Q: What does ωB97X-D3(BJ) give for gaseous NbCl5(thf)⁻ (doublet, anion of: pentachloro(tetrahydrofuran)niobium)?
A: The center-to-ligand d_min(Nb–Cl) is 2.342 Å, the longest centre–ligand distance r_max(Nb–Cl) is 2.410 Å, the distance between Nb and O is 2.232 Å, the Cl-Nb-Cl bond angle (min.) is 89 degrees, the ∠(Cl–Nb–Cl)_max is 173 degrees and the smallest ∠(Cl–Nb–O) is 83 degrees.

Q: What does ωB97X-D3(BJ) give for gaseous NbCl4(NHtBu)⁻ (doublet, anion of: (tert-butylamido)tetrachloroniobium)?
A: The center-to-ligand d_min(Nb–Cl) is 2.356 Å, the longest centre–ligand distance r_max(Nb–Cl) is 2.439 Å, the distance between Nb and N is 1.941 Å, the Cl-Nb-Cl bond angle (min.) is 89 degrees, the ∠(Cl–Nb–Cl)_max is 177 degrees and the smallest ∠(Cl–Nb–N) is 85 degrees.